When Se-doped Σ5 (210)[001] symmetric tilt grain boundary of bcc Mo (0.89 nm² per solute atom) is calculated with DFT (r2SCAN) (remark: this method missed its lab check), the ΔE_seg for the most stable segregation site, bulk Mo substitutional reference (negative = attractive) is -1.87 eV.